DFT results

Mo1 P1 (P$\bar{6}$m2), (0001) surface, WC-type structure, 15.9 Å slab, with a stepped cut in a cell of 3.24 × 5.60 Å, for the Mo atom 1.54 Å below the outermost atom | r²SCAN | Bader charge 0.67 e | minimum Mo-P distance 2.371 Å
Si2 W1 (I4/mmm), (100) surface, C11b structure, 16.1 Å slab, with a stepped cut in a cell of 3.21 × 15.60 Å, for the outermost Si atom | r²SCAN | Bader charge -0.13 e | closest Si–Si separation 2.513 Å
AuAl2 (Fm-3m), (100) surface, fluorite-type structure, 18.0 Å slab, with a stepped cut in a cell of 4.25 × 8.49 Å, for the outermost Au atom | r²SCAN | Bader charge -1.80 e | minimum Au-Al distance 2.457 Å
C1 Ta1 (Fm$\bar{3}$m), (111) surface, 15.5 Å slab, with a stepped cut in a cell of 6.31 × 6.31 Å at 60°, on one of the slab's two faces, for the Ta atom 2.07 Å below the outermost atom | r²SCAN | Bader charge 2.05 e | minimum Ta-C distance 2.215 Å
NiAl (Pm-3m), (211) surface, 16.3 Å slab, with a stepped cut in a cell of 4.95 × 8.09 Å, for the Al atom 1.00 Å below the outermost atom | r²SCAN | Bader charge 1.51 e | minimum Al-Ni distance 2.393 Å
C1 Ti1 (Fm$\bar{3}$m), (111) surface, 17.5 Å slab, with a stepped cut in a cell of 6.12 × 6.12 Å at 60°, for the outermost C atom | r²SCAN (remark: r2SCAN probably overstates the clean faces' magnetism) | Bader charge -1.00 e | closest C–C separation 1.347 Å | magnetic moment on the atom 0.01 μ_B
NbC (Fm-3m), (111) surface, 15.5 Å slab, with a stepped cut in a cell of 6.34 × 6.34 Å at 60°, on one of the slab's two faces, for the C atom 2.29 Å below the outermost atom | r²SCAN | Bader charge -1.60 e | minimum C-Nb distance 2.066 Å
F1 Li1 (Fm$\bar{3}$m), (110) surface, 15.5 Å slab, with a stepped cut in a cell of 3.99 × 5.64 Å, for the Li atom 0.10 Å below the outermost atom | r²SCAN | Bader charge 0.92 e | minimum Li-F distance 1.868 Å
Hf1 N1 (Fm$\bar{3}$m), (110) surface, 16.0 Å slab, with a stepped cut in a cell of 4.52 × 6.40 Å, for the Hf atom 0.15 Å below the outermost atom | r²SCAN (remark: r2SCAN probably overstates the clean faces' magnetism) | Bader charge 1.98 e | minimum Hf-N distance 2.057 Å | magnetic moment on the atom 0.02 μ_B
C (Fd$\bar{3}$m), (100) surface, 19.6 Å slab, cut between atomic planes 0.89 Å apart, reconstructed in a cell of 2.52 × 5.03 Å, for the C atom 2.42 Å below the outermost atom | r²SCAN | Bader charge -0.01 e | closest C–C separation 1.573 Å
NaCl (Fm-3m), (111) surface, 16.2 Å slab, with a stepped cut in a cell of 7.92 × 7.92 Å at 60°, on one of the slab's two faces, for the outermost Cl atom | r²SCAN (remark: may depend on the slab's thickness) | Bader charge -0.88 e | minimum Cl-Na distance 2.641 Å
Si (Fd$\bar{3}$m), (210) surface, 18.2 Å slab, with a stepped cut in a cell of 6.66 × 10.18 Å at 103°, for the outermost Si atom | r²SCAN | Bader charge 0.23 e | closest Si–Si separation 2.34 Å
Ni1 Si1 (Pnma), (100) surface, MnP-type structure, axes b < a < c, 15.3 Å slab, cut between atomic planes 0.87 Å apart, with Ni outermost on one side and Si on the other, reconstructed in a cell of 5.56 × 6.69 Å, on the side cut with Si outermost, for the Si atom 0.14 Å below the outermost atom | r²SCAN (remark: r2SCAN probably overstates the clean faces' magnetism) | Bader charge 0.25 e | minimum Si-Ni distance 2.315 Å
C1 Zr1 (Fm$\bar{3}$m), (110) surface, 16.7 Å slab, with a stepped cut in a cell of 4.71 × 6.66 Å, for the outermost Zr atom | r²SCAN | Bader charge 1.86 e | minimum Zr-C distance 2.152 Å
Mg1 O1 (Fm$\bar{3}$m), (211) surface, 15.4 Å slab, with a stepped cut in a cell of 5.93 × 7.27 Å, for the outermost Mg atom | r²SCAN | Bader charge 1.63 e | minimum Mg-O distance 1.895 Å
O2 Si1 (P3$_{1}$21), (0001) surface, α-quartz structure, 16.2 Å slab, cut between atomic planes 0.54 Å apart, with O outermost on both sides, reconstructed in a cell of 4.91 × 8.51 Å, for the O atom 2.30 Å below the outermost atom | r²SCAN (remark: may depend on the slab's thickness; the slab may have begun to change phase, so it may depend on the thickness) | Bader charge -1.64 e | minimum O-Si distance 1.629 Å
Hf1 Si2 (Cmcm), (010) surface, C49 structure, axes c < a < b, 21.9 Å slab, with a stepped cut in a cell of 3.64 × 7.31 Å, on one of the slab's two faces, for the Si atom 0.10 Å below the outermost atom | r²SCAN | Bader charge -0.10 e | closest Si–Si separation 2.325 Å
RuAl (Pm-3m), (100) surface, 17.9 Å slab, cut between atomic planes 1.49 Å apart, with Ru outermost on one side and Al on the other, reconstructed in a cell of 4.22 × 4.22 Å, on the side cut with Al outermost, for the outermost Al atom | r²SCAN (remark: r2SCAN probably overstates the clean faces' magnetism) | Bader charge 1.66 e | minimum Al-Ru distance 2.437 Å | magnetic moment on the atom 0.00 μ_B
Pb1 S1 (Fm$\bar{3}$m), (110) surface, 16.9 Å slab, with a stepped cut in a cell of 5.98 × 8.45 Å, for the S atom 1.88 Å below the outermost atom | r²SCAN (remark: may depend on the slab's thickness) | Bader charge -1.04 e | minimum S-Pb distance 2.726 Å
TaN (Fm-3m), (100) surface, 15.4 Å slab, cut between atomic planes 2.20 Å apart, with Ta and N outermost on both sides, reconstructed in a cell of 4.40 × 4.40 Å, for the N atom 2.43 Å below the outermost atom | r²SCAN (remark: in r2SCAN the structure is unstable, or nearly so, even before it's strained; may depend on the slab's thickness; r2SCAN probably overstates the clean faces' magnetism) | Bader charge -1.80 e | minimum N-Ta distance 2.08 Å
GeTe (R3m), (11-20) surface, polar rhombohedral structure, 16.8 Å slab, with a stepped cut in a cell of 6.08 × 8.81 Å at 94°, for the Ge atom 2.03 Å below the outermost atom | r²SCAN | Bader charge 0.44 e | minimum Ge-Te distance 2.747 Å
Al (Fm$\bar{3}$m), (310) surface, 15.8 Å slab, with a stepped cut in a cell of 6.31 × 7.98 Å, for the outermost Al atom | r²SCAN | Bader charge -0.02 e | closest Al–Al separation 2.725 Å
Pt (Fm$\bar{3}$m), (110) surface, 15.3 Å slab, with a stepped cut in a cell of 2.79 × 7.88 Å, for the outermost Pt atom | r²SCAN (remark: a lower, probably false magnetic state was set aside) | Bader charge -0.08 e | closest Pt–Pt separation 2.678 Å